Computed values

Crystal; Symmetry; System; Functional; Remark; Specific surface energy [J/m2]
Ba2AuP; R-3m; (11-20) surface, 13.9 Å film; HSE06; -; 0.6
NbMo3; Fm-3m; (110) surface, film thickness 8.9 Å; PBEsol; -; 3.0
BaAl2Ti2O8; P-3; (10-11) surface, film thickness 8.2 Å; r²SCAN; -; 0.8
LiTaO2; P63/mmc; (11-20) surface, film thickness 7.2 Å; LDA; doubtful: it includes the strain energy of another functional's geometry; 2.8